Compound; Symmetry; Method; Result
trigonal SnGaAsO6; P-31c, trigonal; r2SCAN shifted to the HSE06 gap; "refractive index at long wavelengths 1.96; electronic permittivity 3.86; refractive index at 589 nm 2.00; birefringence at long wavelengths 0.036; birefringence at 589 nm 0.030; Abbe number 31"
Ba3Sr5Mo8O24; P222; r2SCAN+U shifted to the HSE06 gap; "refractive index at long wavelengths 2.72; electronic permittivity 7.38; birefringence at long wavelengths 0.823; birefringence at 589 nm 1.353; onset of direct absorption at 1 per μm 1.59 eV; calculated onset above band gap 0.54 eV"
orthorhombic Rh3Fr2S4; Fmmm, orthorhombic; r2SCAN+rVV10 shifted to the HSE06 gap; "refractive index at long wavelengths 2.66; electronic permittivity 7.09; refractive index at 589 nm 3.20; birefringence at long wavelengths 0.396; birefringence at 589 nm 0.899; onset of direct absorption at 1 per μm 2.06 eV"
CsRbMgBr4; P21/m; r2SCAN+rVV10 shifted to the HSE06 gap; "refractive index at long wavelengths 1.68; electronic permittivity 2.81; refractive index at 589 nm 1.70; birefringence at long wavelengths 0.011; birefringence at 589 nm 0.011; Abbe number 38"
triclinic C4H6CdClN3O3S; P-1, triclinic; r2SCAN+rVV10 shifted to the HSE06 gap; "refractive index at long wavelengths 1.71; electronic permittivity 2.93; refractive index at 589 nm 1.73; birefringence at long wavelengths 0.137; birefringence at 589 nm 0.146; Abbe number 53"
monoclinic NiRb2HCl6; C2/m, monoclinic; r2SCAN+U+rVV10 shifted to the HSE06 gap; "refractive index at long wavelengths 2.01; electronic permittivity 4.03; refractive index at 589 nm 2.53; birefringence at long wavelengths 0.166; birefringence at 589 nm 0.628; onset of direct absorption at 1 per μm 2.09 eV"
monoclinic Cs2HgN2O6; C2/m, monoclinic; r2SCAN shifted to the HSE06 gap; "refractive index at long wavelengths 1.68; electronic permittivity 2.83; refractive index at 589 nm 1.72; birefringence at long wavelengths 0.215; birefringence at 589 nm 0.242; Abbe number 26"
triclinic C12H16Cl2CuN4O8; P-1, triclinic; r2SCAN+rVV10 shifted to the HSE06 gap; "refractive index at long wavelengths 1.69; electronic permittivity 2.84; refractive index at 589 nm 1.71; birefringence at long wavelengths 0.217; birefringence at 589 nm 0.235; Abbe number 42"